First-principles data

When Hf2Zr6C5O4 (C2/m, monoclinic) is calculated with r²SCAN, the ρ is 7.73 g/cm³, the decomposition energy (negative if stable) is 59 meV atom⁻¹, the cohesive energy Ec is 7.60 eV per atom and the density of states at the Fermi level is 0.20 per eV per atom.
We ran r2SCAN+U on Mg2ZrV2O6 (Pnma, orthorhombic) and found that its ρ is 4.71 g/cm³.
We ran r²SCAN on Sc5As3Se2 (P-3m1) and found that its ρ is 4.89 g/cm³, its decomposition energy (negative if stable) is 27 meV atom⁻¹, its cohesive energy Ec is 5.09 eV per atom and its density of states at the Fermi level is 0.40 per eV per atom.
When Hf4ZnC2Bi2 (R3m, rhombohedral) is calculated with r²SCAN, the ρ is 11.42 g/cm³, the decomposition energy (negative if stable) is 41 meV atom⁻¹, the cohesive energy Ec is 5.81 eV per atom and the density of states at the Fermi level is 0.33 per eV per atom.
We ran r²SCAN on SrCaSn6 (R-3m, rhombohedral) and found that its ρ is 6.05 g/cm³, its decomposition energy (negative if stable) is 70 meV atom⁻¹, its cohesive energy Ec is 3.26 eV per atom and its density of states at the Fermi level is 0.42 per eV per atom.
When Chevrel Mo3Se4 is calculated with r2SCAN+rVV10, the ρ is 6.70 g/cm³, the decomposition energy (negative if stable) is 55 meV atom⁻¹, the cohesive energy Ec is 4.71 eV per atom and the density of states at the Fermi level is 0.66 per eV per atom. In experiments on it, the density is 6.81 g/cm³ (rhombohedral Chevrel phase).
When TiSn2O4 (P42/mbc, tetragonal) is calculated with r2SCAN+rVV10, the ρ is 5.47 g/cm³, the decomposition energy (negative if stable) is 28 meV atom⁻¹ and the cohesive energy Ec is 5.58 eV per atom.
When KZn7Pd7VF48 (P1, triclinic) is calculated with r2SCAN0, the ρ is 4.60 g/cm³.